First-principles data

| compound | system | method | remark | N 1s chemical shift referenced to the nitrogen atom bonded to 3 F in the free NF₃ molecule [eV] | N 1s core-level shift minus its initial-state part, relative to N bonded to 3 F in gas-phase NF₃ [eV] |
|---|---|---|---|---|---|
| aminated (001)-oriented monoclinic HfO₂ with surface densities of 3.8 nm⁻² for bridging NH₂ and 3.8 nm⁻² for bridging OH | N atom (in F2N; bonded to 2 F, and to N of the surface) of reacted NF3 (split into F2N (on N) and F (on Hf)), coverage 0.95 per nm² | r2SCAN ΔSCF on r2SCAN+rVV10 geometries | not checked against measurements; the surface is metastable, as it has a lower form; other products may be lower; less sure, as electrons probably drifted into a level that the hole pulls down | -4.27 | -2.10 |